## orthorhombic NbO5Ta [Pmc21, No. 26], uniaxial [010] strain of +1.5%, laterally clamped
HSE06@PBE results
theoretical direct band gap: 4.563 eV

## orthorhombic Ba2O9SrTi3 [Cmmm, No. 65]
mBJ results
theoretical energy band gap: 2.70 eV

## trigonal Al2Ga3N6Sc [P31m, No. 157], +1% (0001) biaxial strain
SCAN results
hole eff. mass (directional harmonic avg.): 1.034 m_0

## tetragonal sodium octafluoroprotactinate [I4/mmm, No. 139], uniaxially strained by +2.4% along [001]
r2SCAN meta-GGA results
static k value: 6.4

## monoclinic AlGaO3 [Cm, No. 8], uniaxially strained by +0.8% along [001]
DFT (PBEsol) results
strain energy: 0.500 meV/atom
uniaxial normal stress (compression negative): 1.927 GPa

## cubic CoRh [Pm-3m, No. 221]
r2SCAN meta-GGA results
density of states within about 0.2 eV of the Fermi energy: 0.661 states/eV per atom
Fermi velocity averaged over the Fermi surface: 5.237 10⁵ m/s
degree of spin polarisation around EF: -75.47 %
highest spin magnetic moment among all atomic sites: 2.281 μB

## trigonal AsNY2 [P3m1, No. 156]
DFT (PBEsol) results
E_f: -1.12 eV atom⁻¹

## Br2NiPd5, 2D sheet
DFT (PBEsol) results
density of states within about 0.2 eV of the Fermi energy: 1.671 states/eV per atom
degree of spin polarisation around EF: -53.36 %
highest spin magnetic moment among all atomic sites: 1.164 μB

## SnPtS4 [C2/m]
PBE+D3(BJ) results
cell volume per atom: 20.4 Å3/atom

## TiMoRu2 [P4/mmm]
AM05 results
remark: without LO-TO splitting
highest optical phonon frequency at Γ: 285 cm^-1

## rhombohedral PbTe2Zn [R3m, No. 160]
DFT (PBE) results
remark: doubtful: the cell is unstable against strain in DFT
elastic stiffness coefficient c11: 43.26 GPa
elastic stiffness coefficient c12: 19.27 GPa
elastic stiffness coefficient c13: 16.18 GPa
elastic stiffness coefficient c33: 34.97 GPa
elastic stiffness coefficient c44: -6.46 GPa

## orthorhombic LiMn2NaS4 [Pmm2, No. 25], (001) biaxial strain, ε∥ = +1%, ε⊥ = 0
DFT (PBE) results
remark: not the ground state
density of states within about 0.2 eV of the Fermi energy: 0.422 states/eV per atom
degree of spin polarisation around EF: 78.75 %
highest spin magnetic moment among all atomic sites: 3.761 μB
strain energy: 0.660 meV/atom
avg. in-plane stress (+ = tension): 1.040 GPa

## tetragonal CuLa2PdSb4 [P-4m2, No. 115]
PET-MAD-S 1.6 (machine-learned potential) results
remark: without LO-TO splitting
highest optical phonon frequency at Γ: 170 cm^-1

## rhombohedral CIn2O [R-3m, No. 166]
SevenNet-l3i5 (machine-learned potential) results
elastic stiffness coefficient c44: 32.31 GPa
VRH Poisson's ratio: 0.353
longitudinal wave velocity of the polycrystalline aggregate: 4.437 km s⁻¹
transverse wave speed cT in a polycrystalline solid: 2.115 km s⁻¹
Debye characteristic temperature from elastic data: 293.8 K

## rhombohedral As2OTe2 [R3m, No. 160]
SevenNet-l3i5+D3(BJ) (machine-learned potential) results
remark: without LO-TO splitting
highest optical phonon frequency at Γ: 290 cm^-1

## trigonal Mo2Se3Te [P3m1, No. 156]
r2SCAN meta-GGA results
hole eff. mass (directional harmonic avg.): 1.069 m_0

## Ni2PbAs [Pnma]
DFT (PBE) results
cell length a: 6.619 angstrom
cell parameter along the b axis: 6.393 angstrom
c lattice constant: 6.277 angstrom

## tetragonal O6Pb2SnZr [I4mm, No. 107]
MACE-MPA-0 (machine-learned potential) results
lowest zone-centre optic mode frequency (negative when imaginary): -82.11 cm^-1

## InGaSe2, sheet
HSEsol results
theoretical direct band gap: 2.605 eV

## cubic perovskite barium metatitanate, (001) biaxial strain, ε∥ = +2.4%, ε⊥ = 0
r2SCAN meta-GGA results
strain energy: 17.19 meV/atom
avg. in-plane stress (+ = tension): 8.900 GPa

## tetragonal CuIn2LiSe4 [I-4, No. 82], -1.5% (001) biaxial strain
DFT (PBEsol) results
strain perpendicular to the (001) plane: 1.870 %

## monoclinic In5N6Y [C2/m, No. 12], in the unit cell of YSc5N6
DFT-LDA results
theoretical direct band gap: 0.707 eV

## rhombohedral GaO3Sc [R32, No. 155], in the unit cell of ScAlO3
r2SCAN meta-GGA results
electron effective mass m*: 0.58 m_0

## trigonal GaIn3Se4 [P3m1, No. 156]
PET-OMAD-S+D3(BJ) (machine-learned potential) results
remark: without LO-TO splitting
highest optical phonon frequency at Γ: 261 cm^-1

## rhombohedral AlGa2InO6 [R3, No. 146]
r2SCAN meta-GGA results
electron effective mass m*: 0.27 m_0

## Ga2AsBi [R3m]
DFT (PBEsol) results
crystal density: 6.463 g/cm^3
average nearest-neighbour interatomic distance: 2.538 angstrom
cell length a: 4.242 angstrom
c lattice constant: 20.93 angstrom
shortest interatomic distance involving Bi: 2.665 angstrom

## monoclinic Ag2GaInO4 [P2/m, No. 10]
DFT (PBEsol) results
B0: 138 GPa

## CuSbSe2 [R3m]
MACE-MPA-0 (machine-learned potential) results
E_f: -0.05 eV atom⁻¹
measured: CuSbSe2 (Pnma): formation enthalpy -98.5 kJ/mol (298 K, EMF)

## cubic CeOS [F-43m, No. 216]
AM05 results
remark: doubtful
electron effective mass m*: 3.39 m_0

## hexagonal Al2NP [P-6m2, No. 187]
rev-vdW-DF2 results
hole eff. mass (directional harmonic avg.): 1.316 m_0

## orthorhombic manganese monotelluride [Cmc21, No. 36], uniaxially strained by +1.5% along [010]
PET-OMat-S (machine-learned potential) results
remark: doubtful
strain energy: 0.717 meV/atom
uniaxial normal stress (compression negative): 0.439 GPa

## tetragonal Ge2LaRu2 [I4/mmm, No. 139]
AM05 results
density of states within about 0.2 eV of the Fermi energy: 0.456 states/eV per atom